Computed values

Ta (Im-3m) by PBE -> electronic density of states near the Fermi level (within about 0.2 eV) 1.351 states/eV per atom, ⟨v_F⟩ 5.873 10⁵ m/s
(010)-oriented AuCu₃Sn₄ surface (C2/m), t_film = 10.5 Å by r2SCAN -> electronic density of states near the Fermi level (within about 0.2 eV) 0.316 states/eV per atom
Sr2LaTaAs4 (C2/m), (100) surface, 21.4 Å film by PBE (remark: doubtful) -> electronic density of states near the Fermi level (within about 0.2 eV) 0.297 states/eV per atom
NbMoN₂ (P6̄m2) by PBE -> electronic density of states near the Fermi level (within about 0.2 eV) 0.449 states/eV per atom, ⟨v_F⟩ 3.957 10⁵ m/s
In (Im-3m), (110) surface, 5.4 Å film by LDA (remark: doubtful) -> electronic density of states near the Fermi level (within about 0.2 eV) 0.632 states/eV per atom
(010)-oriented PtPd₃Ni₂Si₃ surface (Amm2), t_film = 10.6 Å by PBEsol -> electronic density of states near the Fermi level (within about 0.2 eV) 0.317 states/eV per atom
(010)-oriented ZrRuSi₂ surface (Pmc2₁), t_film = 14.1 Å by PBE -> electronic density of states near the Fermi level (within about 0.2 eV) 0.633 states/eV per atom
tantalum(IV) carbide (TaC), (110) film, ca. 8 Å thick by PBEsol -> electronic density of states near the Fermi level (within about 0.2 eV) 0.432 states/eV per atom